{"compound": "AsSr", "space_group": "P-62m", "method": "r2SCAN+rVV10 and r2SCAN", "remark": "signs depend on the cell's orientation", "piezo coefficient d11 [pC/N]": -1.3}
{"compound": "AuGaS2", "space_group": "Cc", "method": "r2SCAN", "remark": "signs depend on the cell's orientation", "piezo coefficient d11 [pC/N]": -5.0, "piezo coefficient d12 [pC/N]": -6.2, "piezo coefficient d13 [pC/N]": 5.4, "piezo coefficient d15 [pC/N]": -3.0, "piezo coefficient d24 [pC/N]": 1.6, "piezo coefficient d26 [pC/N]": -7.3}
{"compound": "ordered AuSe0.5S0.5", "space_group": "Cm", "method": "r2SCAN+rVV10 and r2SCAN", "remark": "signs depend on the cell's orientation", "piezo coefficient d31 [pC/N]": -5.5, "piezo coefficient d32 [pC/N]": 1.6, "piezo coefficient d33 [pC/N]": -1.6, "piezo coefficient d35 [pC/N]": -11.1}
{"compound": "BeTe2Zn", "space_group": "Pmc21", "method": "r2SCAN+rVV10 and r2SCAN", "remark": "signs depend on the cell's orientation", "piezo coefficient d15 [pC/N]": 1.1, "piezo coefficient d24 [pC/N]": 0.8, "piezo coefficient d31 [pC/N]": 0.5, "piezo coefficient d32 [pC/N]": 0.7, "piezo coefficient d33 [pC/N]": -1.8}
{"compound": "AgB3O5", "space_group": "Pna21", "method": "r2SCAN", "remark": "signs depend on the cell's orientation", "piezo coefficient d15 [pC/N]": 0.2, "piezo coefficient d24 [pC/N]": 2.6, "piezo coefficient d31 [pC/N]": -2.7, "piezo coefficient d32 [pC/N]": 3.4, "piezo coefficient d33 [pC/N]": -1.7}
{"compound": "ordered CdSe0.2S0.8", "space_group": "R3m", "method": "r2SCAN+rVV10 and r2SCAN", "remark": "signs depend on the cell's orientation", "piezo coefficient d15 [pC/N]": -7.6, "piezo coefficient d22 [pC/N]": -5.3, "piezo coefficient d31 [pC/N]": -3.8, "piezo coefficient d33 [pC/N]": 7.6}
{"compound": "Cu5Sc5O13", "space_group": "P1", "method": "PBEsol+U", "remark": "signs depend on the cell's orientation", "piezo coefficient d21 [pC/N]": -0.6, "piezo coefficient d22 [pC/N]": 0.8, "piezo coefficient d23 [pC/N]": 1.0, "piezo coefficient d24 [pC/N]": -4.3, "piezo coefficient d25 [pC/N]": 4.6, "piezo coefficient d26 [pC/N]": 1.0}
{"compound": "SrZnOS (strontium zinc oxysulfide)", "space_group": "P63mc", "method": "r2SCAN", "remark": "signs depend on the cell's orientation", "piezo coefficient d15 [pC/N]": 12.1, "piezo coefficient d31 [pC/N]": 4.7, "piezo coefficient d33 [pC/N]": -8.2}
{"compound": "half-Heusler ZrNiGe", "space_group": "F-43m", "method": "r2SCAN", "remark": "signs depend on the cell's orientation", "piezo coefficient d14 [pC/N]": 5.6}
{"compound": "GeNb2O6", "space_group": "R3", "method": "r2SCAN", "remark": "signs depend on the cell's orientation", "piezo coefficient d11 [pC/N]": 0.4, "piezo coefficient d14 [pC/N]": -0.9, "piezo coefficient d15 [pC/N]": -10.9, "piezo coefficient d22 [pC/N]": 6.7, "piezo coefficient d31 [pC/N]": -0.5, "piezo coefficient d33 [pC/N]": 1.3}
{"compound": "CaO6SiTe", "space_group": "P312", "method": "r2SCAN", "remark": "signs depend on the cell's orientation", "piezo coefficient d14 [pC/N]": -3.4, "piezo coefficient d22 [pC/N]": -1.3}
{"compound": "Ca5Ga6O14", "space_group": "Cmc21", "method": "r2SCAN", "remark": "signs depend on the cell's orientation", "piezo coefficient d15 [pC/N]": -1.1, "piezo coefficient d24 [pC/N]": -2.2, "piezo coefficient d31 [pC/N]": 0.9, "piezo coefficient d32 [pC/N]": -0.8, "piezo coefficient d33 [pC/N]": 0.1}